Calculated properties

compound & space group & functional & result \\
\hline
Ba3Zn2Ga4 & P-6m2 & r²SCAN & second-order elastic constant C$_{11}$ 73.4 GPa; second-order elastic constant C$_{12}$ 31.0 GPa; second-order elastic constant C$_{13}$ 18.3 GPa; second-order elastic constant C$_{33}$ 68.5 GPa; second-order elastic constant C$_{44}$ 15.7 GPa \\
Sr$_3$Pd$_3$Zn & Cmcm, No. 63 & r²SCAN & second-order elastic constant C$_{44}$ 26.3 GPa; second-order elastic constant C$_{55}$ 23.7 GPa; second-order elastic constant C$_{66}$ 24.0 GPa \\
Sc$_2$FeAl$_4$Ge$_2$ & I4/mmm, No. 139 & r²SCAN & second-order elastic constant C$_{11}$ 181 GPa; second-order elastic constant C$_{12}$ 55.5 GPa; second-order elastic constant C$_{13}$ 53.6 GPa; second-order elastic constant C$_{33}$ 206 GPa; second-order elastic constant C$_{44}$ 56.0 GPa; second-order elastic constant C$_{66}$ 64.0 GPa \\
Ag$_2$MgFeF$_7$ & Imma, No. 74 & r2SCAN+U & second-order elastic constant C$_{44}$ 33.0 GPa; second-order elastic constant C$_{55}$ 27.5 GPa; second-order elastic constant C$_{66}$ 24.3 GPa \\
NaFeP2O7 & P21/c & r2SCAN+U & second-order elastic constant C$_{46}$ -6.4 GPa \\
WFe$_4$Al & F-43m, No. 216 & r²SCAN & second-order elastic constant C$_{11}$ 282 GPa; second-order elastic constant C$_{12}$ 120 GPa; second-order elastic constant C$_{44}$ 121 GPa \\
CoNiRh$_2$ & I-4m2, No. 119 & r²SCAN & second-order elastic constant C$_{11}$ 298 GPa; second-order elastic constant C$_{12}$ 212 GPa; second-order elastic constant C$_{13}$ 176 GPa; second-order elastic constant C$_{33}$ 317 GPa; second-order elastic constant C$_{44}$ 127 GPa; second-order elastic constant C$_{66}$ 144 GPa \\
CaAgAu & C2/m, No. 12 & r²SCAN & second-order elastic constant C$_{11}$ 97.5 GPa; second-order elastic constant C$_{12}$ 57.5 GPa; second-order elastic constant C$_{13}$ 51.8 GPa; second-order elastic constant C$_{22}$ 101 GPa; second-order elastic constant C$_{23}$ 66.1 GPa; second-order elastic constant C$_{33}$ 68.9 GPa \\
C$_{22}$H$_{22}$MnN$_8$O$_6$S$_2$ & P-1, No. 2 & r2SCAN+rVV10 & second-order elastic constant C$_{24}$ 2.6 GPa; second-order elastic constant C$_{25}$ -1.8 GPa; second-order elastic constant C$_{26}$ 4.5 GPa; second-order elastic constant C$_{34}$ -0.3 GPa; second-order elastic constant C$_{35}$ 2.4 GPa; second-order elastic constant C$_{36}$ -0.2 GPa \\
Ti4C2PS & P-6m2 & r²SCAN & second-order elastic constant C$_{11}$ 346 GPa; second-order elastic constant C$_{12}$ 97.8 GPa; second-order elastic constant C$_{13}$ 117 GPa; second-order elastic constant C$_{33}$ 382 GPa; second-order elastic constant C$_{44}$ 173 GPa \\
LiLa2MoO6 & P21/c & r2SCAN+U & second-order elastic constant C$_{46}$ -3.5 GPa \\
Ti$_6$C$_2$N & P4$_2$/mnm, No. 136 & r²SCAN & second-order elastic constant C$_{11}$ 333 GPa; second-order elastic constant C$_{12}$ 153 GPa; second-order elastic constant C$_{13}$ 107 GPa; second-order elastic constant C$_{33}$ 415 GPa; second-order elastic constant C$_{44}$ 119 GPa; second-order elastic constant C$_{66}$ 151 GPa \\